wet chemical oxidation of the Si-Ge bond in SiGe (cluster model Si(GeH3)(OH)2-GeH3) by ClO⁻ in water, 3 more waters included explicitly, 1 mol dm⁻³ etchant, oxidation proceeds stepwise by ωB97M-V/C-PCM//B3LYP-D4 (remark: this method missed its lab check; ωB97M-V's barriers for Ge and SiGe are far above those from measured etch rates) -> maximum Gibbs energy rise from the reactants or any minimum to a later transition state at 25 °C 38.5 kJ mol⁻¹, log10 k (Eyring, per bond, k in s⁻¹, 25 °C, 1 M etchant) 6.1